Calculated properties

monoclinic C₂H₅ClN₆PbS in No. 14
functional: r2SCAN+rVV10
elastic tensor component C44: 5.0 GPa
elastic tensor component C55: 11.6 GPa
elastic tensor component C66: 11.1 GPa
elastic tensor component C15: -10.3 GPa
elastic tensor component C25: -3.5 GPa
elastic tensor component C35: 4.7 GPa